Computed values

| formula | space group | system | functional | remark | result |
|---|---|---|---|---|---|
| wurtzite aluminium nitride | P6₃mc, hexagonal | pair made of Ca at the Al position and Sc at the Al position, charge +1, spin 1, about Cs symmetry, nucleus: N with 4 Al at 1.85 to 1.90 Å, 2.8 Å from the atom with the most spin, mean of 2 alike | DD-PBE0 on HSE06 geometries | - | ¹⁴N isotropic hyperfine coupling constant 1.64 MHz; ¹⁴N anisotropic hyperfine constant b (A∥ = a + 2b) 1.65 MHz; quadrupolar coupling constant CQ for nitrogen-14 0.15 MHz; integrated spin magnetization in the atom's Voronoi volume 0.057 electrons |
| wurtzite GaN | P63mc | Mn on Ga's site next to a vacancy of Ga, charge +1, spin 2, about C1 symmetry, nucleus: N with 3 Ga at 1.93 Å, 3.89 Å from the atom with the most spin | r²SCAN on HSE06 geometries | a state with opposed spins is lower; the ground state is unsure; in a test radical the isotropic part was over 25% off the all-electron value | ¹⁴N isotropic hyperfine coupling constant 14.7 MHz; ¹⁴N anisotropic hyperfine constant b (A∥ = a + 2b) 8.92 MHz |